- bare Pt(111), reaction Ru(tmm)(CO)3 → C7H5O3Ru* + H* (by C-H scission; Ru(tmm)(CO)3 = tricarbonyl(trimethylenemethane)ruthenium) at a full inhibitor layer of butylphosphonic acid (bound by BuPO3H2 → PC4H10O3* + ½ H2; 4.8 per nm²), less one molecule per cell,, 1.67 nm² cell: optB88-vdW//r²SCAN+rVV10 (remark: not checked against measurements; the reference layer relaxed to a lower form) reaction energy (from the separated reactants to the adsorbed products) -0.70 eV